According to HSE06, Mg4ZnSTe2Se2 in P1, triclinic has an alloy formation enthalpy from the P1 parent compounds Mg4ZnSSe4 and Mg4ZnSTe4 of 14.42 meV atom⁻¹. At the LDA level, Mg4ZnSTeSe3 in P1, triclinic (remark: doubtful: it includes the strain energy of another functional's geometry) shows an alloy formation enthalpy from the P1 parent compounds Mg4ZnSSe4 and Mg4ZnSTe4 of 12.42 meV atom⁻¹.